Computed values

CsTmS2 [R-3m, #166], p-type conduction / hybrid DFT (HSE06) / Seebeck coefficient at room temperature and a carrier concentration of 1e+18 cm⁻³ 569 μV/K / Seebeck coefficient at room temperature and a carrier concentration of 1e+19 cm⁻³ 372 μV/K / Seebeck coefficient at room temperature and a carrier concentration of 1e+20 cm⁻³ 186 μV/K / Seebeck coefficient at room temperature and a carrier concentration of 1e+21 cm⁻³ 60 μV/K
Sr3WN4 [Pmn21], holes / r²SCAN+SOC / Seebeck coefficient at room temperature and a carrier concentration of 1e+18 cm⁻³ 613 μV/K / Seebeck coefficient at room temperature and a carrier concentration of 1e+19 cm⁻³ 415 μV/K / Seebeck coefficient at room temperature and a carrier concentration of 1e+20 cm⁻³ 226 μV/K / Seebeck coefficient at room temperature and a carrier concentration of 1e+21 cm⁻³ 95 μV/K